Computed values

formula	case	functional	remark	gallium-69 contact hyperfine constant [MHz]	anisotropic part (A∥ − a_iso)/2 of the ⁶⁹Ga hyperfine interaction [MHz]
wurtzite GaN	Co_i, charge +2, spin 3/2, about C3v symmetry, nucleus: Ga with 4 N at 1.93 to 2.00 Å, 4.03 Å from the atom with the most spin, mean of 3 alike	r²SCAN on HSE06 geometries	the isotropic part lacks core polarization; in a test radical the isotropic part was over 25% off the all-electron value	27.7	2.84